The (110) surface of AgCu3 in Imma (7.9 Å film) was studied in HSE06, where its work function equals 4.2 eV.
Within PBEsol, Ru₂IrSi₃(101) surface in P4/mmm (thickness t = 5.6 Å) is found to have a work function of 4.5 eV.
Mn₂Fe₃Pd₃Ni₂(110) surface in P4mm (thickness t = 5.7 Å) was studied in r2SCAN (remark: not the ground state), where its work function equals 4.4 eV.
Within r2SCAN+SOC, Sr₂BiF₂(101) surface in I4/mmm (thickness t = 7.8 Å) (remark: doubtful) is found to have a work function of 2.3 eV.
ScZrCu₄Ga₂(112̄0) surface in P6̄m2 (thickness t = 8.3 Å) was studied in r2SCAN, where its work function equals 4.4 eV.
Within LDA, a neutral Ti vacancy in a sheet of ZrTi2Sn2Se10 (30-atom cell) (remark: doubtful) is found to have a work function of 5.8 eV.
Within PBEsol, CrIrCo₂(001) surface in Cmcm (thickness t = 4.0 Å) (remark: doubtful) is found to have a work function of 5.2 eV.
Within PBEsol, a (001) surface slab of LaRhAl₂ (thickness: approx. 11 Å, indexing: ordered cell, substitution: Sn for outermost Al) is found to have a work function of 4.1 eV.
The (101) surface of Sr4SnP in P4/mmm (13.1 Å film) was studied in HSE06, where its work function equals 2.0 eV.
Within r2SCAN+rVV10, Pd₂GeSi(110) surface in P4mm (thickness t = 4.8 Å) is found to have a work function of 4.8 eV.
Within vdW-DF3-opt1, the (010) surface of Zr2Ti2C3 in C2/m (8.1 Å film) is found to have a work function of 3.4 eV.
ScAuSi(112̄0) surface in P6̄m2 (thickness t = 4.2 Å) was studied in r2SCAN+rVV10, where its work function equals 4.5 eV.
A (112̄0) surface slab of BaMgAu₂ (ca. 14 Å thick, in the ordered crystal's own setting) was studied in LDA, where its work function equals 2.8 eV.
Within LDA, the (110) surface of TiTaWAl in P4mm (9.2 Å film) is found to have a work function of 5.0 eV.
NiAu(001) surface in P4/nmm (thickness t = 6.9 Å) was studied in PBEsol+SOC, where its work function equals 5.2 eV.
IrNi(001) surface in I4₁/amd (thickness t = 7.5 Å) was studied in MS-B86bl, where its work function equals 5.3 eV.
SrMgAl₄(101̄0) surface in P6/mmm (thickness t = 8.0 Å) was studied in HSE06, where its work function equals 4.4 eV.
Within HSE06, Ti₄AuZn(110) surface in P4/mmm (thickness t = 4.2 Å) is found to have a work function of 4.1 eV.
Ni₆AuZn₅(001) surface in P2/m (thickness t = 18.7 Å) was studied in PBEsol (remark: doubtful: the cell's symmetry or starting geometry may have kept it from a lower structure), where its work function equals 4.9 eV.
Within PBEsol, Mg₆RhAg₂(0001) surface in P3̄m1 (thickness t = 8.7 Å) is found to have a work function of 3.1 eV.
Within r2SCAN, AgAl₃(010) surface in Pmmn (thickness t = 6.0 Å) is found to have a work function of 4.4 eV.
Within PBEsol, Ti₂PBi(112̄0) surface in P6₃/mmc (thickness t = 7.3 Å) is found to have a work function of 4.2 eV.
TiNb₁₀(001) surface in C2/m (thickness t = 12.3 Å) was studied in HSE06, where its work function equals 3.6 eV.
Within r2SCAN+D3(BJ), Pd₅CuGa₆(010) surface in Cmmm (thickness t = 19.5 Å) is found to have a work function of 4.7 eV.
Na₂PdSe₂(100) surface in Cmc2₁ (thickness t = 5.5 Å) was studied in PBEsol, where its work function equals 4.0 eV.
Within HSE12s, the (100) surface of IrB2 in Pmmn (7.8 Å film) is found to have a work function of 5.2 eV.
An isolated sheet of NiI₃ in R3̄ (2-layer) was studied in r2SCAN+rVV10, where its work function equals 5.9 eV.
TaNbW₆(100) surface in Imm2 (thickness t = 7.9 Å) was studied in HSE06, where its work function equals 4.1 eV.
Within PBEsol, Pt₂CuIn(100) surface in I4/mmm (thickness t = 4.0 Å) is found to have a work function of 4.9 eV.
IrPt₃(111) surface in Pm3̄m (thickness t = 13.5 Å) was studied in r2SCAN, where its work function equals 5.7 eV.
Within EV93, ZrTi₂Nb₆(100) surface in C2/m (thickness t = 9.6 Å) is found to have a work function of 3.1 eV.
Hf₅In₃(110) surface in P4/mmm (thickness t = 6.5 Å) was studied in PBEsol, where its work function equals 4.0 eV.